Formula & Method & Remark & Electron Schottky barrier [eV] & Hole Schottky barrier [eV] \\
\hline
c-BN(110)/NbRh interface & r2SCAN with HSE06 band edges & this method failed its lab check & 3.02 & 2.76 \\
cubic Ca(110) deposited on hexagonal GaN(11$\bar{2}$0) & r2SCAN+rVV10 with HSE06 band edges & this method failed a lab check: a barrier's change between two metals on one substrate & 0.99 & 2.21 \\
P63/mmc Ti2GaN(10-11) on Cm B4C(010) & r2SCAN+rVV10 with HSE06 band edges & this method failed a lab check: a barrier's change between two metals on one substrate & 2.11 & 1.67 \\
AlN(0001)/Hf$_5$Si$_3$ interface & r2SCAN with HSE06 band edges & this method failed its lab check & 2.04 & 3.56 \\
4H-SiC(000$\bar{1}$)/NbB interface & r2SCAN with HSE06 band edges & this method failed its lab check & 1.49 & 1.65 \\
cubic NdCd(111) deposited on cubic HfO$_2$(111) & r2SCAN+rVV10 with HSE06 band edges & this method failed a lab check: a barrier's change between two metals on one substrate; 4f levels left out & 0.67 & 4.76 \\
hexagonal ZrB$_2$(0001) deposited on hexagonal WS$_2$(0001) & r2SCAN+rVV10 with HSE06 band edges & this method failed a lab check: a barrier's change between two metals on one substrate & 0.58 & 0.92 \\
P63/mmc Ti3Al(10-10) on C2/m SrBi2O4(100) & r2SCAN+rVV10 with HSE06 band edges & this method failed a lab check: a barrier's change between two metals on one substrate & 0.73 & 2.81 \\
3C-SiC(110)/Zr$_2$Co interface & r2SCAN with HSE06 band edges & this method failed its lab check & 0.48 & 1.74 \\
N-terminated diamond(001)/Zr$_3$Au interface & r2SCAN with HSE06 band edges & this method failed its lab check & 3.77 & 1.52 \\
GaN(10$\bar{1}$0)/CuTe interface & r2SCAN with HSE06 band edges & this method failed its lab check & 1.17 & 1.98 \\
hexagonal Hf(0001) deposited on hexagonal Sc$_2$O$_2$S(0001) & r2SCAN+rVV10 with HSE06 band edges & this method failed a lab check: a barrier's change between two metals on one substrate & 0.42 & 2.83 \\